α-cristobalite SiO2(101) with 4.9 single silanols per nm², band of the O-H stretch of hydrogen-bonded OH bonded to Si (2 modes per cell) at the reacting site before the step B-O-H* + HfCl4 → B-O-HfCl3* + HCl (earlier: BCl3 binds at O-H and loses Cl as HCl, then H2O replaces the grafted group's Cl with OH, releasing HCl (twice)), 1.6 nm² cell by GGA-PBEsol (remark: not checked against measurements) → per-cell infrared absorption intensity for light polarized normal to the surface 200 km/mol
a-In–Ga–Zn–O with cation ratio In:Ga:Zn = 1:3:6, H atom (of a hydroxyl; nearest O at 0.980 and 1.89 Å; its O has Ga at 1.92 Å (which has 4 O), Zn at 1.98 Å (4 O)) at interstitial H (charge -1; as a hydroxyl; nearest metals Zn at 2.4 Å, Ga at 2.4 Å, Ga at 2.6 Å, Ga at 2.8 Å and Zn at 3.1 Å) by r²SCAN (remark: such values missed their lab check, which had only other elements; a learned potential made the glass; metals trap two of the electrons, and in HSE06 such forms are almost never as stable as charge +1) → ²H quadrupole coupling constant C_Q 0.246 MHz, quadrupolar asymmetry 0.06
hydroxylated rutile SnO2(110), with 4.7 terminal OH and 4.7 bridging OH per nm², ordered monolayer of the silanetriol C6H8O3Si (O-H* + R-Si(OH)3 → O-Si(OH)2R* + H2O, R = phenyl) by BEEF-vdW on rev-vdW-DF2 geometries (remark: this kind of calculation missed its lab check; sensitive to the slab's thickness; the silanes aren't cross-linked; at one density or more, includes a rearrangement of the surface) → surface density that minimises the energy per molecule, of the two values 3.11 and 4.66 3.11 molecules/nm²
Al1 Ti1 in P4/mmm, #123, (110) facet, L10 structure, 16.9 Å slab, relaxed in the 1×1 cell, cut between atomic planes 1.41 Å apart, with Al outermost on one side and Ti on the other, on the side cut with Al outermost, for the outermost Al atom by r²SCAN (remark: r2SCAN probably overstates the clean faces' magnetism) → outward relaxation relative to the bulk-terminated position -0.09 Å, in-plane displacement from the bulk position 0.00 Å, Bader charge -0.47 e, nearest-neighbour Al-Al distance 2.71 Å, atomic magnetic moment 0.00 μ_B
Ge/Sn co-doped tetragonal ZrO$_{2}$ (P42/nmc) with 6.25% Ge and 6.25% Sn on the cation sites, stress-free, one quasi-random Zr28Ge2Sn2O64 cell by HSE06 on r²SCAN+rVV10 geometries (remark: not checked against measurements) → highest occupied energy level vs. that of the polar Pca2_1 polymorph, aligned on the anions -0.03 eV, conduction-band-minimum shift from the polar Pca21 phase's value, anion-aligned -0.30 eV
amorphous HfO$_{2}$/amorphous InGaZnO$_{4}$ heterostructure, In atom (bonded to 3 O at 2.30 to 2.34 Å; 2.8 Å from the defect's centre; 0.1 Å into the amorphous InGaZnO4 from the interface) at an O vacancy (charge 0; 1.9 Å into the amorphous HfO2 from the interface) in a stack by PBEsol ΔSCF on HSE06 geometries (remark: atoms' shifts narrowly missed their lab check; one small model of the interface; includes a wider rearrangement of the stack; atoms move off their sites; the carrier is trapped on other atoms nearby) → In 3d BE shift (reference: mean peak position inside the amorphous InGaZnO$_{4}$, defect absent) -0.75 eV, initial-state (IS) core-level shift ΔE$_{IS}$ of In 3d, with the mean binding energy inside the defect-free amorphous InGaZnO$_{4}$ taken as zero -0.23 eV, final-state contribution to the In 3d core-level shift relative to the mean line inside defect-free amorphous InGaZnO$_{4}$ -0.52 eV
monoclinic HfO$_{2}$, lithium–carbon complex (Li$_{i}$–C$_{O}$), charge 0, spin 1/2, on the O site with 4 Hf at a mean 2.20 Å, about C1 symmetry, nucleus: Hf with 6 O at 2.03 to 2.25 Å and 1 C at 2.31 Å, 2.31 Å from the atom with the most spin by HSE (remark: the isotropic part lacks core polarization) → ¹⁷⁷Hf HFC principal value A$_{ii}$ (lowest in magnitude) 108 MHz, intermediate-magnitude principal value of the ¹⁷⁷Hf hyperfine tensor 110 MHz, principal component of A(¹⁷⁷Hf) with the largest absolute value 162 MHz
the reaction cyclo[CCCH2CH2CCCHCH]* → cyclo[CCCH2CHCCCHCH]* + H* on Ir(100) by r²SCAN+rVV10//rev-vdW-DF2 (remark: not checked against measurements) → reaction energy E$_{rxn}$, non-interacting separate adsorbates -0.20 eV
a-In-Ga-O (cation ratio In:Ga = 1:5), O atom (bonded to 3 Ga; 3.98 Å from the defect) at an O vacancy holding one H (charge +1; as H on metal; the missing O was bonded to 3 Ga; nearest metals Ga at 1.7 Å, Ga at 2.1 Å, Ga at 2.2 Å, Ga at 3.4 Å and Ga at 3.6 Å) by LAK on r²SCAN geometries (remark: such values missed their lab check; a learned potential made the glass; the structure isn't a minimum in HSE06) → C_Q(¹⁷O) 5.87 MHz
amorphous InGaZnO4 of low density (4.75 g/cm³), O atom (neighbours Zn at 1.82 Å (which has 3 O), In at 2.10 Å (5 O), In at 2.23 Å (5 O); 3.91 Å from the defect) at an O vacancy (charge 0; the missing O was bonded to 3 In and 1 Ga; nearest metals In at 2.0 Å, Ga at 2.0 Å, In at 2.2 Å, In at 2.5 Å and Zn at 3.5 Å) by r²SCAN with half a core hole (remark: such values missed their lab check; a learned potential made the glass) → O K-edge XANES onset shift (same atom, with defect minus without) -0.55 eV, ΔE$_{centroid}$ (O K-edge XAS, relative to the same atom without the defect) -0.19 eV
decomposition of CoCl$_{2}$* to CoCl* + Cl* over silicon-terminated CoSi$_{2}$(111) with preadsorbed cobalt (5.4 atoms/nm²), 1.12 nm² cell by optB88-vdW//rev-vdW-DF2 (remark: this method puts whole depositions too far uphill) → reaction energy E$_{rxn}$, non-interacting separate adsorbates 0.17 eV
Cd1 Te1, indium–arsenic complex (In$_{Cd}$–As$_{Te}$), charge 0, atom: In with 1 As at 2.59 Å and 3 Te at 2.87 Å, part of the defect by HSE06 ΔSCF on r²SCAN geometries (remark: such values missed their lab check, which had only other elements) → In 3d core-level binding energy shift relative to substitutional In on the Cd site in charge state +1 -0.59 eV